First-principles data

crystal & symmetry & case & functional & result \\
\hline
Ca1 O1 & - & +4.5% shear strain between [110] and [001] & r²SCAN & strain-induced change in total energy 6.896 meV atom⁻¹; shear stress σ_s 3.523 GPa \\
ordered Mg0.4Zn0.6S0.6Te0.4 & No. 160 & +2% uniaxial strain along [1-100] & r²SCAN & strain-induced change in total energy 2.095 meV atom⁻¹; uniaxial normal stress (compression negative) 1.382 GPa \\